Calculated properties

## rutile SnO₂, clean (110) surface, ordered monolayer of C6H6O (R-OH → RO* + H*, R = phenyl, H* on a surface anion), molecular coverage 3.11 nm⁻², 2 per periodic cell
rev-vdW-DF2 results
remark: not checked against measurements; sensitive to the slab's thickness
energy change per molecule on reaction of the gas with the uncoated surface (negative if energy is released): -2.00 eV
energy change per unit area on reaction of the gas with the uncoated surface (negative if energy is released): -6.2 eV/nm²

## pristine Rh(111), ordered monolayer of the alkyne C14H26 (R-C≡CH → RCC* + ½ H2, R = dodecyl), molecular coverage 4.02 nm⁻², 1 per periodic cell
optB88-vdW on rev-vdW-DF2 geometries results
remark: not checked against measurements
energy change per molecule on reaction of the gas with the uncoated surface (negative if energy is released): -3.23 eV

## bare Ir(111), ordered monolayer of the alkyne C20H38 (R-C≡CH → RCC* + ½ H2, R = octadecyl), 3.93 molecules per nm², 1 per cell
r2SCAN+rVV10 on rev-vdW-DF2 geometries results
remark: not checked against measurements; a thicker slab probably binds a little more strongly
energy change per molecule on reaction of the gas with the uncoated surface (negative if energy is released): -3.50 eV

## bare wurtzite ZnO(10-10), ordered monolayer of the sulfonic acid C8H18O3S (R-SO3H → RSO3* + H*, R = octyl, H* on a surface anion), 2.39 molecules per nm², 2 per cell
BEEF-vdW on rev-vdW-DF2 geometries results
remark: not checked against measurements
energy change per molecule on reaction of the gas with the uncoated surface (negative if energy is released): -3.00 eV

## pristine Al(111), ordered monolayer of the phosphonic acid C6H7O3P (R-PO(OH)2 → RPO3* + H2, R = phenyl), molecular coverage 4.15 nm⁻², 2 per periodic cell
rev-vdW-DF2 results
remark: not checked against measurements; a thicker slab binds a little more weakly
energy change per molecule on reaction of the gas with the uncoated surface (negative if energy is released): -3.54 eV
energy change per unit area on reaction of the gas with the uncoated surface (negative if energy is released): -14.7 eV/nm²

## uncoated AlN(101̄0) substrate, ordered monolayer of the sulfonic acid C12H26O3S (R-SO3H → RSO3* + H*, R = dodecyl, H* on a surface anion), molecular coverage 2.59 nm⁻², 2 per periodic cell
r2SCAN+rVV10 on rev-vdW-DF2 geometries results
remark: not checked against measurements
energy change per molecule on reaction of the gas with the uncoated surface (negative if energy is released): -6.09 eV

## pristine Au(111), ordered monolayer of the phosphonic acid C11H25O3P (R-PO(OH)2 → RPO3H* + ½ H2, R = undecyl), molecular coverage 3.92 nm⁻², 2 per periodic cell
rev-vdW-DF2 results
remark: not checked against measurements; without the herringbone reconstruction
energy change per molecule on reaction of the gas with the uncoated surface (negative if energy is released): -1.23 eV
energy change per unit area on reaction of the gas with the uncoated surface (negative if energy is released): -4.8 eV/nm²
WF of the uncoated surface: 5.49 eV

## uncoated NiAl(110) substrate, ordered monolayer of the alkyne C14H26 (R-C≡CH → RCC* + ½ H2, R = dodecyl), molecular coverage 3.46 nm⁻², 2 per periodic cell
BEEF-vdW on rev-vdW-DF2 geometries results
remark: not checked against measurements
energy change per molecule on reaction of the gas with the uncoated surface (negative if energy is released): -1.38 eV
WF of the uncoated surface: 4.91 eV